Simulation summary

According to transition-state theory on r²SCAN+rVV10, the reaction Hf(OiPr)4 → Hf(OiPr)3* + OiPr* (Hf(OiPr)4 = tetraisopropoxohafnium) on clean Ru(0001) surface (supercell area 1.57 nm², p_gas = 10 Pa) (remark: this method missed its lab check on sticking probabilities; the saddle may be that of another motion) has a log10 of the prefactor of the reaction from the adsorbed state in s⁻¹ (250 °C) of 13.2 and a log10 of the rate constant of the reaction from the adsorbed state in s⁻¹ (250 °C) of 7.6.